Simulation summary

Task: estimate the r2SCAN result for chalcopyrite CuBSe2 (space group I-42d).
Answer: shear modulus (Hill average) 54.38 GPa, Young's modulus (Hill average) 137.6 GPa, elastic constant C11 151.1 GPa, elastic constant C12 69.30 GPa, elastic constant C13 75.08 GPa and elastic constant C33 139.6 GPa

Task: estimate the HSE12s result for the (110) Fe5Pt2PdNi2 surface (space group Pmmm) (4.3 Å slab).
Answer: calculated band gap 0.00 eV

Q: What does PET-OMat-S (machine-learned potential) give for Pt3Al2 (space group P63/mmc)?
A: The bulk modulus is 153 GPa.

Q: What does HSE06 give for the (110) Ta4W3Mo4 surface (space group C2/m) (8.9 Å slab)?
A: The density of states within about 0.2 eV of the Fermi level is 0.623 states/eV per atom.

Q: What does TM give for YNi3Zn2 (space group Cmmm)?
A: The density of states within about 0.4 eV of the Fermi level is 0.626 states/eV per atom.

Task: estimate the r2SCAN result for the (110) Ni4Cu5 surface (space group I4/mmm) (10.5 Å slab).
Answer: work function 4.74 eV

Q: What does r2SCAN+rVV10 give for Mg substituting for Ag (site 3 of 3) in ZrAg5 (space group P4/mmm) (1 in 20)?
A: The substitution energy is -0.11 eV.

Task: estimate the r2SCAN result for HfPdZn4 (space group P4/mmm).
Answer: density of states within about 0.2 eV of the Fermi level 0.429 states/eV per atom